Calculated properties

According to DFT (PBE), a two-dimensional crystal of In2SeS (uniaxial strain of +1.2% parallel to the shortest primitive vector) (remark: doubtful) has an electron affinity χ of 4.64 eV.

At the DFT-LDA level, SnIn2Te4 (R-3m) shows a theoretical band gap E_g of 0.00 eV.

At the PET-MAD-S 1.6 (machine-learned potential) level, In4AsSb3 (Cm) shows an E_form of -0.26 eV per atom.

At the MACE-MPA-0 (machine-learned potential) level, ScGaN2 (R-3m) shows an E_form of -0.99 eV per atom.